formula	space group	case	lab value	functional	remark	result
ordered Sn0.5Si0.5O2(010)	Cmmm, orthorhombic	12.9 Å film	-	PBE	-	electron affinity 5.7 eV
Ge3Si3N8	P-6	Ce substituting for Si, 1 in 6	-	revPBE+D3(BJ)	-	computed widest band gap in the vicinity of the Fermi level 0.951 eV; computed occupied-unoccupied gap 0.951 eV
ordered GaP0.5As0.5(100)	C2/m, monoclinic	13.1 Å film	GaP0.5As0.5 (alloy, F-43m): smallest direct gap 2.04 eV (polycrystal, 1e+17 carriers per cm³, 300 K, electroreflectance)	SCAN	-	computed E_g^dir 0.345 eV
Rb2BrI	P4/mmm	(110) surface, 17.7 Å film	-	WC	doubtful: it includes the strain energy of another functional's geometry	specific surface energy 0.1 J/m2
ordered In0.5Ga0.5Sb	P3m1, trigonal	neutral Ga on the In site (site 2 of 3), 36-atom cell, from the pure elements	-	PBE	doubtful: it includes the strain energy of another functional's geometry	E_f -0.4 eV
Nb3S4	P6_3/m, hexagonal	neutral He in an interstitial position, 28-atom cell	-	PBEsol	-	density of electronic states g(E) within roughly 0.4 eV on either side of the Fermi level 0.389 states/eV per atom
gold(001)	-	6.2 Å film	Au (fcc, Fm-3m): mean surface energy 1.4 J/m² (solid surface tension)	EAM (force field)	-	specific surface energy 0.6 J/m2
MgPbSeTe(11-20)	R3m, rhombohedral	6.4 Å film	-	PBE	-	ionisation energy 4.7 eV
gallium(001)	Cmce, orthorhombic	9.0 Å film	Ga (Cmce): mean surface energy 0.77 J/m² (293 K)	PET-OMAD-S (machine-learned potential)	-	specific surface energy 0.7 J/m2
Cd2AsBr	P3m1, trigonal	-	-	HSE06	-	computed VBM–CBM gap 0.0 eV
HfZrO4	I41/a	(110) surface, 3.6 Å film	-	PBEsol	-	electron affinity 2.4 eV
Cd3SeS2(100)	Imm2, orthorhombic	4.2 Å film	-	r2SCAN	-	electron affinity 3.7 eV
Nb2CN	R-3m, rhombohedral	neutral N vacancy, 28-atom cell, from the pure elements	-	PET-OMAD-S (machine-learned potential)	-	E_f 1.6 eV
B2CTe	R3m	As substituting for Te, 25% As	-	rSCAN	-	density of electronic states g(E) within roughly 0.4 eV on either side of the Fermi level 0.162 states/eV per atom
theta-Al2O3	C2/m	(001) surface, 21.9 Å film	Al2O3 (amorphous): electron affinity 3 eV	HSE06@PBE	-	electron affinity 3.2 eV
chromium triiodide	P3_112, trigonal	freestanding sheet, 1 layer	-	LDA	-	ionisation energy 5.9 eV
TiVSi4	Amm2, orthorhombic	-	-	MACE-MPA-0 (machine-learned potential)	-	formation enthalpy -0.4 eV/atom
PtPdSe3S	P21	N substituting for S, 1 in 4	-	LDA	-	computed occupied-unoccupied gap 0.000 eV
TaNbC2	P4/mmm	-	-	PBEsol	-	unit-cell parameter a 3.147 angstrom; c lattice constant 4.433 angstrom; mass density 11.27 g/cm³; average nearest-neighbour interatomic distance 2.217 angstrom; min. internuclear distance 2.217 angstrom
hexagonal rhenium diboride	P6_3/mmc, hexagonal	Mo-for-Re substitution, 12.5% Mo	-	PBEsol	-	density of electronic states g(E) within roughly 0.4 eV on either side of the Fermi level 0.231 states/eV per atom
Co2ZrSi2(100)	I4/mmm, tetragonal	3.7 Å film	-	revPBE	-	density of electronic states g(E) within roughly 0.2 eV on either side of the Fermi level 0.894 states/eV per atom
MgCu2	I4_1/amd, tetragonal	-	-	r²SCAN+D3(BJ)	-	density of electronic states g(E) within roughly 0.4 eV on either side of the Fermi level 0.379 states/eV per atom
Cd2ZnTe3(11-20)	P3m1, trigonal	4.6 Å film	-	AM05	-	electron affinity 3.1 eV
InGaSe2	P63mc	sheet, 1 layer	-	PBE+D3	doubtful	electron affinity 4.2 eV
MgSiO3	C2/m	(100) surface, 10.3 Å film	-	PBEsol	-	ionisation energy 6.5 eV
Ge	P43212	(001) surface, 5.3 Å film, hydrogen-capped	-	PBEsol	-	slab thickness between the outermost non-H nuclei 3.867 angstrom; d_min (non-H atoms only) 2.419 angstrom
tungsten disulfide	P6_3/mmc, hexagonal	freestanding sheet, 4 layers	-	r²SCAN+rVV10	-	cleavage energy 0.4 J/m2
K3RbSeS4	R3m, rhombohedral	-	-	MACE-MPA-0 (machine-learned potential)	-	formation enthalpy -0.7 eV/atom
ordered GaAs0.75P0.25	P-43m, cubic	-	-	PBE	-	formation enthalpy -0.4 eV/atom
AgHF2	R-3m	(11-20) surface, 7.4 Å film	-	HSE03	-	electron affinity 3.6 eV
CoAgCu3	Imm2	-	-	PBE	-	unit-cell parameter a 2.643 angstrom; b 3.641 angstrom; c lattice constant 13.46 angstrom; mass density 9.167 g/cm³; average nearest-neighbour interatomic distance 2.537 angstrom; min. internuclear distance 2.489 angstrom
NiCu(11-20)	P-6m2, hexagonal	3.7 Å film	-	LDA	-	density of electronic states g(E) within roughly 0.2 eV on either side of the Fermi level 1.595 states/eV per atom